Computed values

Σ5 (310)[001] symmetric tilt GB in CsCl-type NiAl with Mg on Al sites, number of solute atoms per unit GB area = 1.29 nm⁻² by r²SCAN => shortest Mg-Ni distance 2.67 Å, shortest Mg-Al distance 2.88 Å, expansion normal to the boundary, relative to the clean one 0.04 Å